{"formula": "hydrogenated amorphous silicon carbide (SiC:H) with 42% H (modelled as Si40C44H60)", "case": "reaction Si-CH3 + H2O → Si-OH + CH4 of one molecule with one Si-CH3 bond, at one 1.85 Å bond picked for a low transition state, with the attacked Si bonded to 4 C, and the leaving C to 3 H and 1 Si at angles of 105°, 111° and 116° to the bond, at the transition state", "xc": "r2SCAN+rVV10", "remark": "the glass is a bond-switching model", "Bader charge of the attacked Si [e]": 2.79, "Bader charge of the leaving C [e]": -0.58, "Bader charge of the molecule's O [e]": -1.32, "Bader charge of the transferred H [e]": 0.43}
{"formula": "non-crystalline SiOCN with 11 atom % H (represented by Si₄₀O₄₀N₁₈C₁₀H₁₄)", "case": "reaction Si-N + H2 → Si-H + H-N of one molecule with one Si-N bond, at one 1.73 Å bond picked as typical, with the attacked Si bonded to 2 O, 1 N and 1 C, and the leaving N to 3 Si at angles of 116° and 118° to the bond, before the molecule comes", "xc": "r2SCAN+rVV10", "remark": "the glass is a bond-switching model", "Bader charge of the attacked Si [e]": 3.09, "Bader charge of the leaving N [e]": -2.32}
{"formula": "a-SiCN:H with 39 at.% H (modeled as Si₃₆N₂₂C₂₈H₅₄)", "case": "reaction Si-H + HF → Si-F + H2 of one molecule with one Si-H bond, at one 1.47 Å bond picked as typical, with the attacked Si bonded to 1 H and 3 N, and the leaving H to 1 Si, with the molecule beside it, before it reacts", "xc": "r2SCAN+rVV10", "remark": "the glass is a bond-switching model", "Bader charge of the attacked Si [e]": 2.98, "Bader charge of the leaving H [e]": -0.66, "Bader charge of the molecule's F [e]": -0.80, "Bader charge of the transferred H [e]": 0.70}
{"formula": "low-k organosilicate glass (SiCOH) with a 2:3 CH3:Si ratio (Si₂₇C₁₈O₄₅H₅₄ supercell)", "case": "reaction Si-CH3 + CH3OH → Si-OCH3 + CH4 of one molecule with one Si-CH3 bond, TS at a single typical site (before reaction: bond length 1.83 Å, Si under attack with 3 O and 1 C neighbors, departing C with 3 H and 1 Si at 109°, 111° and 112° to the bond)", "xc": "r2SCAN+rVV10", "remark": "the glass is a bond-switching model", "Bader charge of the attacked Si [e]": 3.19, "Bader charge of the leaving C [e]": -0.61, "Bader charge of the molecule's O [e]": -1.32, "Bader charge of the transferred H [e]": 0.53}
{"formula": "amorphous Si₃₆O₇₅H₆ cell representing SiO₂ with one OH per six silicon atoms", "case": "reaction Si-OH + NH3 → Si-NH2 + H2O of one molecule with one Si-OH bond, at one 1.61 Å bond picked for a low transition state, with the attacked Si bonded to 4 O, and the leaving O to 1 H and 1 Si at an angle of 125° to the bond, with the molecule beside it, before it reacts", "xc": "r2SCAN+rVV10", "remark": "the glass is a bond-switching model; other bonds change too", "Bader charge of the attacked Si [e]": 3.26, "Bader charge of the leaving O [e]": -1.49, "Bader charge of the molecule's N [e]": -1.31, "Bader charge of the transferred H [e]": 0.45}
{"formula": "SiO₂ with an amorphous structure", "case": "reaction Si-O + HBr → Si-Br + H-O of one molecule with one Si-O bond, before the molecule arrives, at one 1.64 Å bond selected for its low-energy transition state, attacked Si coordinated to 4 O, leaving O to 2 Si at 128° to that bond", "xc": "r2SCAN+rVV10", "remark": "a learned potential made the glass", "Bader charge of the attacked Si [e]": 3.26, "Bader charge of the leaving O [e]": -1.62}
{"formula": "B/P co-doped amorphous silica (3 B and 2 P per 14 Si, Si₂₈B₆P₄O₇₅ supercell)", "case": "reaction Si-O + H2 → Si-H + H-O of one molecule with one Si-O bond, in the cleavage product of an individual 1.6 Å Si–O bond chosen for a low-lying transition state, target Si bearing 4 O, departing O shared by 2 Si, bridging angle 149°", "xc": "r2SCAN+rVV10", "remark": "the glass is a bond-switching model", "Bader charge of the attacked Si [e]": 3.10, "Bader charge of the leaving O [e]": -1.52, "Bader charge of the molecule's attacking H [e]": -0.63, "Bader charge of the transferred H [e]": 0.71}
{"formula": "a-SiCN:H with 21 at.% H (modeled as Si₄₆N₃₂C₂₆H₂₈)", "case": "reaction Si-N + NH3 → Si-NH2 + H-N of one molecule with one Si-N bond, at one 1.73 Å bond picked as typical, with the attacked Si bonded to 1 H, 2 N and 1 C, and the leaving N to 3 Si at angles of 123° and 126° to the bond, before the molecule comes", "xc": "r2SCAN+rVV10", "remark": "the glass is a bond-switching model", "Bader charge of the attacked Si [e]": 2.92, "Bader charge of the leaving N [e]": -2.35}
{"formula": "amorphous hydrogenated silicon nitride (SiN:H) with 20 atomic percent hydrogen (simulation cell Si₄₄N₆₂H₂₆)", "case": "reaction Si-H + H2S → Si-SH + H2 of one molecule with one Si-H bond, at one 1.47 Å bond picked for a low transition state, with the attacked Si bonded to 1 H and 3 N, and the leaving H to 1 Si, in the product", "xc": "r2SCAN+rVV10", "remark": "the glass is a bond-switching model", "Bader charge of the attacked Si [e]": 2.93, "Bader charge of the molecule's S [e]": -0.64}
{"formula": "organosilica glass (SiCOH) with equimolar CH3 and Si (model composition Si₂₂C₂₂O₃₃H₆₆)", "case": "reaction Si-O + H2 → Si-H + H-O of one molecule with one Si-O bond, molecule in place ahead of cleavage of one typical 1.64 Å bond, between the attacked Si center with 2 O and 2 C ligands and a leaving O shared by 2 Si at an angle of 149 degrees", "xc": "r2SCAN+rVV10", "remark": "the glass is a bond-switching model", "Bader charge of the attacked Si [e]": 3.04, "Bader charge of the leaving O [e]": -1.65, "Bader charge of the molecule's attacking H [e]": 0.02, "Bader charge of the transferred H [e]": -0.02}
{"formula": "Si₂N₂O with an amorphous structure", "case": "reaction Si-O + HF → Si-F + H-O of one molecule with one Si-O bond, in the product state for one 1.63 Å bond selected for its low-energy transition state, attacked Si coordinated to 3 O and 1 N, leaving O to 2 Si at 120° to that bond", "xc": "r2SCAN+rVV10", "remark": "a learned potential made the glass; the attacked bond doesn't fully break", "Bader charge of the attacked Si [e]": 3.24, "Bader charge of the leaving O [e]": -1.56, "Bader charge of the molecule's F [e]": -0.85, "Bader charge of the transferred H [e]": 0.68}
{"formula": "La₂Si₂O₇ with an amorphous structure", "case": "reaction Si-O + H2O → Si-OH + H-O of one molecule with one Si-O bond, at one 1.62 Å bond picked for a low product, with the attacked Si bonded to 4 O, and the leaving O to 1 Si and 2 La at angles of 100° and 145° to the bond, in the product", "xc": "r2SCAN+rVV10", "remark": "a learned potential made the glass; other bonds change too", "Bader charge of the attacked Si [e]": 3.23, "Bader charge of the leaving O [e]": -1.37, "Bader charge of the molecule's O [e]": -1.51, "Bader charge of the transferred H [e]": 0.64}